DFT results

HfTiCo2Cu2Al2 (space group P-4m2), neutral Al_Cu, 32-atom supercell by r2SCAN+SOC → electronic DOS in a window of about ±0.4 eV centered on the Fermi energy 0.633 states/eV per atom